Calculated properties

With AM05, we obtain for Cs2SeN2 (R-3m) (remark: without LO-TO splitting) a highest-frequency Γ mode without LO–TO splitting of 2092 cm⁻¹.

With DFT (PBEsol), we obtain for TiZrCrRu (P4mm) (remark: without LO-TO splitting) a highest-frequency Γ mode without LO–TO splitting of 290 cm⁻¹.